First-principles data

According to r2SCAN ΔSCF on r2SCAN+rVV10 geometries, a surface Hf atom (bonded to 6 F, and to N of the adsorbate; 0.2 Å below the adsorbate-free surface's top heavy atom) beside intact adsorbed HfCp(NMe2)3 on F-terminated m-HfO2(-111) (18.3 F nm⁻²) (surface coverage 0.76 nm⁻²) (remark: its lab check passed, but had no case like this; the surface is metastable, as it has a lower form; a bond of the surface opens; less sure, as electrons probably drifted into a level that the hole pulls down; less sure for a transition metal in a compound) has a core-level Hf 4f7/2 binding-energy shift (relative to the substrate's own line) of 1.38 eV and a final-state (screening) part of the Hf 4f7/2 shift (relative to the substrate's own line) of 0.34 eV.